{"compound": "trigonal Ba2NH", "space_group": "P-3m1", "system": "(11-20) face, 7.7 Å film", "method": "PBEsol", "E_vac − E_CBM [eV]": 1.05}
{"compound": "tetragonal CoCaF4", "space_group": "I4_1/a", "system": "(001) face, 10.9 Å film", "method": "r2SCAN+rVV10", "E_vac − E_CBM [eV]": 3.62}
{"compound": "hexagonal CaSb", "space_group": "P6_3/mmc", "system": "(10-10) face, 16.4 Å film", "method": "HISS", "E_vac − E_CBM [eV]": 3.04}
{"compound": "Sr2NiO3Cl", "space_group": "P4/nmm", "system": "(100) surface, 3.8 Å film", "method": "HISS", "remark": "doubtful", "E_vac − E_CBM [eV]": 5.38}
{"compound": "rhombohedral AuCsF6", "space_group": "R-3", "system": "(11-20) face, 4.0 Å film", "method": "PBEsol", "E_vac − E_CBM [eV]": 6.14}
{"compound": "K3Na3Bi2", "space_group": "P3m1", "system": "(11-20) surface, 5.6 Å film", "method": "HSE06", "E_vac − E_CBM [eV]": 2.13}
{"compound": "tetragonal TaNiO4", "space_group": "I4_1md", "system": "(110) face, 11.6 Å film", "method": "HSE06", "E_vac − E_CBM [eV]": 6.78}
{"compound": "tetragonal Pb2CsF5", "space_group": "I4/mmm", "system": "(100) face, 7.1 Å film", "method": "HSEsol", "remark": "doubtful: the cell's symmetry or starting geometry may have kept it from a lower structure", "E_vac − E_CBM [eV]": 1.93}
{"compound": "monoclinic PdGdKO3", "space_group": "C2/m", "system": "(100) face, 18.8 Å film", "method": "HSEsol", "E_vac − E_CBM [eV]": 1.88}
{"compound": "antifluorite Li2S", "space_group": "Fm-3m", "system": "(110) surface, 22.1 Å film", "method": "PBEsol", "E_vac − E_CBM [eV]": 2.09}
{"compound": "rhombohedral AlIn4N3P2", "space_group": "R3m", "system": "(11-20) face, 3.7 Å film", "method": "r2SCAN", "E_vac − E_CBM [eV]": 3.60}
{"compound": "CuMgAs", "system": "thin (11-20)-oriented layer, about 8 Å thick (on the ordered crystal's own axes), with Hg for the outermost Mg", "method": "HSEsol+SOC", "E_vac − E_CBM [eV]": 4.39}
{"compound": "fluorite-type UN2", "system": "(111) face, 9.0 Å film", "method": "LDA+SOC", "E_vac − E_CBM [eV]": 4.94}
{"compound": "rhombohedral SiSbTe3", "space_group": "R-3", "system": "2D sheet, 2 layers", "method": "r2SCAN+D3(BJ)", "E_vac − E_CBM [eV]": 3.86}
{"compound": "orthorhombic TlK2PO4", "space_group": "Imm2", "system": "(100) face, 14.2 Å film", "method": "r2SCAN", "E_vac − E_CBM [eV]": 2.40}
{"compound": "monoclinic Pt5Se9Te", "space_group": "Cm", "system": "2D sheet, 1 layer", "method": "r2SCAN+D3(BJ)", "remark": "doubtful", "E_vac − E_CBM [eV]": 4.43}
{"compound": "rhombohedral Zn3Cd2Se5", "space_group": "R3m", "system": "(11-20) face, 6.1 Å film", "method": "HSE06", "E_vac − E_CBM [eV]": 3.63}
{"compound": "triclinic CdLiCsO2", "space_group": "P-1", "system": "(010) face, 11.2 Å film", "method": "r2SCAN+D4", "E_vac − E_CBM [eV]": 1.99}
{"compound": "orthorhombic Y2Te3", "space_group": "Fddd", "system": "(001) face, 6.4 Å film", "method": "HSE06", "E_vac − E_CBM [eV]": 3.37}
{"compound": "monoclinic WNiO4", "space_group": "P2_1/c", "system": "(001) face, 10.0 Å film", "method": "r2SCAN", "E_vac − E_CBM [eV]": 5.07}
{"compound": "CdO", "space_group": "I4/m", "system": "(101) surface, 10.4 Å film", "method": "LAK", "E_vac − E_CBM [eV]": 4.75}
{"compound": "rhombohedral Ga5P2Sb3", "space_group": "R3m", "system": "(11-20) face, 8.3 Å film", "method": "HSE06", "E_vac − E_CBM [eV]": 3.78}
{"compound": "monoclinic Sb6SeTe8", "space_group": "C2/m", "system": "2D sheet, 1 layer", "method": "rev-vdW-DF2", "E_vac − E_CBM [eV]": 4.43}
{"compound": "HfS2", "system": "2D sheet", "method": "PBEsol", "E_vac − E_CBM [eV]": 5.19}